First-principles data

## Pt6 Si1 Y2 (R-3m)
optB86b-vdW results
remark: doubtful: it includes the strain energy of another functional's geometry
enthalpy of formation: -1.09 eV per atom

## La1 Se2 (P21/c)
HSE06 results
enthalpy of formation: -1.97 eV per atom

## Hf1 S4 Sn1 (Pmc21), 2D sheet, 1 monolayer
r²SCAN+D3(BJ) results
enthalpy of formation: -1.11 eV per atom

## Bi1 In4 La3 O12 (Pm)
r²SCAN-L results
remark: doubtful: it includes the strain energy of another functional's geometry
enthalpy of formation: -2.44 eV per atom